DFT results

[DFT (r2SCAN)] amorphous InGaZnO4 (cooled at 3 K/ps), Zn atom (bonded to 4 O at 1.89 to 2.06 Å) (the higher in coupling of 2 such), defect-free, quenched sample 4 (remark: such values missed their lab check; a learned potential made the glass): electric quadrupole interaction constant C_Q(⁶⁷Zn) = -21.3 MHz, quadrupolar asymmetry = 0.55
[DFT (r2SCAN)] amorphous oxide with a metal composition of In:Ga:Zn = 5:1:3, Zn atom (bonded to 4 O; 2.96 Å from the defect) at interstitial H (charge +1; as a hydroxyl; nearest metals Zn at 2.4 Å, In at 2.7 Å, Ga at 2.8 Å, In at 2.8 Å and Zn at 3.0 Å) (remark: such values missed their lab check; a learned potential made the glass): electric quadrupole interaction constant C_Q(⁶⁷Zn) = 17.3 MHz, quadrupolar asymmetry = 0.21
[LAK on r²SCAN geometries] amorphous oxide with a metal composition of In:Ga:Zn = 1:3:6, Zn atom (bonded to 5 O at 1.95 to 2.36 Å), quenched sample no. 2, free of defects (remark: such values missed their lab check; a learned potential made the glass): electric quadrupole interaction constant C_Q(⁶⁷Zn) = 18.9 MHz
[HSE06 on r²SCAN geometries] amorphous oxide with a metal composition of In:Ga:Zn = 1:3:2, Zn atom (bonded to 3 O; to 4 O without the defect; 3.59 Å from the defect) at an O vacancy holding two H (charge +2; as one H on metal and a hydroxyl; the missing O was bonded to 2 In and 1 Ga; nearest metals Ga at 1.9 Å, In at 2.1 Å, In at 2.2 Å, Ga at 3.2 Å and Ga at 3.2 Å) (remark: such values missed their lab check; a learned potential made the glass): electric quadrupole interaction constant C_Q(⁶⁷Zn) = 50.6 MHz